PBEsol predicts that rock-salt MgSe has an average volume per atom of 20 Å^3/atom.
PW91 predicts that BaCu2O2 (I41/amd) has a CBM effective mass of 0.36 m_e.
PBE0 predicts that ordered Sn0.25Si0.75O2 (P-4) (on the lattice of GeSi3O8) has a calculated direct gap E_g,dir of 6.656 eV.
PBEsol predicts that PtCuAl (P3m1) (at 9 GPa) (remark: without LO-TO splitting) has a maximum zone-center phonon frequency (no LO-TO splitting) of 381 cm-1.